First-principles data

[r2SCAN] Mg₄N₈Ta₃Zn (No. 166): V_zz(Zn) = 0.70 ×10²¹ V/m², quadrupole asymmetry parameter for zinc = 0.00, Zn quadrupolar coupling constant C_Q (absolute value) = 2.06 MHz, highest ν_NQR(Zn) = 0.617 MHz, V_zz(Ta) = 10.1 ×10²¹ V/m², quadrupole asymmetry parameter for tantalum = 0.48
[r2SCAN] GaOSc₃ (No. 12): minimum Sc–O interatomic distance = 2.05 Å, minimum Sc–Ga interatomic distance = 2.82 Å
[r2SCAN+rVV10] Ag₂S₈U₃ (No. 12): magnetic moment = 0.15 μB/atom
[r2SCAN] Sr4Bi6O19 (I23): V_zz(Sr) = -2.97 ×10²¹ V/m², quadrupole asymmetry parameter for strontium = 0.00, Sr quadrupolar coupling constant C_Q (absolute value) = 21.9 MHz, highest ν_NQR(Sr) = 3.65 MHz, V_zz(Bi) = -6.50 ×10²¹ V/m², quadrupole asymmetry parameter for bismuth = 0.77
[r2SCAN] PrCd2 (P6/mmm): real relative permittivity (n² − k²) at 633 nm = -5.9, dielectric loss factor ε″ at 633 nm wavelength = 12
[r2SCAN] InRuY₂ (No. 123), 99Ru Mössbauer spectroscopy: chemical isomer shift of Ru relative to ruthenium metal = -0.13 mm/s, ruthenium nuclear quadrupole coupling e²Qq = 0.37 mm/s, V_zz(Ru) = 4.78 ×10²¹ V/m², quadrupole asymmetry parameter for ruthenium = 0.00
[r2SCAN+rVV10] Ba₂OTe (No. 63): electron band mass = 0.54 m₀
[r2SCAN] AlPtSn (No. 216): platinum 5d occupation number per atom = 9.0, Pt 5d-band center vs. E_F (occupied states) = -4.24 eV, aluminum 3p occupation number per atom = 2.0, Al 3p-band center vs. E_F (occupied states) = -4.14 eV, tin 5s occupation number per atom = 1.3, Sn 5s-band center vs. E_F (occupied states) = -8.11 eV
[r2SCAN+rVV10] BaSe₄Zr₂ (No. 63): E_f = -1.77 eV per atom
[r2SCAN] Y2Al2Ge3 (C2/m): elastic shear modulus = 35.6 GPa, E-modulus = 92.5 GPa, Poisson's ratio σ = 0.30, D_calc = 5.01 g/cm³, bulk modulus (K) = 75.1 GPa, universal anisotropy index A^U = 1.1
[r2SCAN] monoclinic F₆KRb₂Sc: stiffness matrix element C46 = 2.4 GPa
[r2SCAN shifted to the HSE06 gap] monoclinic hilgardite (Ca₂B₅O₉Cl·H₂O): direct absorption onset at α = 1 μm⁻¹ = 7.92 eV, calculated blueshift of the absorption onset from the bandgap = 0.71 eV, direct absorption onset at α = 10 μm⁻¹ = 8.49 eV, direct absorption coefficient at 589 nm = 0.00 per μm, ideal PCE at 0.5 μm absorber thickness (direct transitions only) = 0.0 %